At the DD-PBE0 on HSE06 geometries level, Mn_Si in diamond cubic Si [Fd-3m, cubic] (charge +1, spin 1, about Td symmetry, nucleus: Si with 4 Si at 2.36 Å, 7.69 Å from the atom with the most spin, mean of 12 alike) (remark: may be spin-contaminated) shows a local spin population from Voronoi analysis of -0.009 electrons.
According to r²SCAN on HSE06 geometries, the V_N-Si_N associate in beta-Si3N4 [P6_3/m, hexagonal] (charge -3, spin 1/2, on the N site with 3 Si at a mean 1.74 Å and the N site with 3 Si at a mean 1.74 Å, about C1 symmetry, nucleus: Si with 3 Si at 2.18 to 2.20 Å, part of the defect, 3.39 Å from the atom with the most spin) has a local spin population from Voronoi analysis of 0.038 electrons.
At the PBEsol on HSE06 geometries level, the N_O-F_O associate in monoclinic HfO2 [P2_1/c, monoclinic] (charge -1, spin 1/2, on the O site with 4 Hf at a mean 2.20 Å and the O site with 3 Hf at a mean 2.08 Å, about C1 symmetry, nucleus: Hf with 7 O at 2.05 to 2.26 Å, 5.65 Å from the atom with the most spin) shows a local spin population from Voronoi analysis of 0.016 electrons.
According to DFT-HSE06, the O_i-O_i associate in 4H-SiC (4H polytype, charge -1, spin 1/2, about C1 symmetry, nucleus: Si with 1 O at 1.81 Å and 4 C at 1.90 to 2.00 Å, 2.0 Å from the atom with the most spin) (remark: this charge is never the stable one) has a local spin population from Voronoi analysis of 0.013 electrons, a site-projected net spin of s character (PAW sphere) of -0.001 electrons, a Np↑ − Np↓ in the atom's PAW sphere of 0.003 electrons and a d contribution to the site's PAW-sphere spin magnetisation of 0.007 electrons.